Calculated properties

PET-OMAD-S (machine-learned potential) gives orthorhombic Sc₂AlInN₄ in Pmm2 (remark: doubtful: the cell and its end members may not have kept one structure) an alloy formation enthalpy from the Pmmn parent compounds ScInN₂ and ScAlN₂ of 58.61 meV per atom. PET-OMat-S (machine-learned potential) gives trigonal Pd₂AgSn₂ in P3m1 an atomic volume of 20 A^3/atom.